[r²SCAN+rVV10] β-Si3N4(0001) with 6.0 OH and 6.0 NH per nm², carrying the product of O-H* + Mo(NtBu)2(NMe2)2 → O-Mo(NtBu)2(NMe2)* + HNMe2, H2 adsorbed, 1.50 nm² cell (remark: the precursor's own reaction is doubtful; the slab has a lower form): shortest distance from the molecule's H to the surface's Mo = 3.50 Å, net Bader charge of the adsorbed molecule = 0.00 e